Computed values

Task: estimate the transition-state theory on rev-vdW-DF2//r2SCAN+rVV10 (no better than guessing on published processes) result for the initial uptake of tricarbonyl(trimethylenemethane)ruthenium after the inhibitor 3-hexyne (100 Pa; a full layer wherever it stays) on clean Co(0001) compared with amorphous SiO₂ with an OH density of 4.1 nm⁻² (precursor at 10 Pa) (remark: this method missed its lab check on sticking probabilities; first steps on ideal surfaces, not a film's selectivity; one patch of a glass that a learned potential made; the reference surface relaxed to a lower form; the slab has a lower form; this approach missed its lab check on selectivity; uptake on Co(0001) is rough).
Answer: log10 of the uptake rate ratio of Co(0001) to SiO₂ at 150 °C -22.6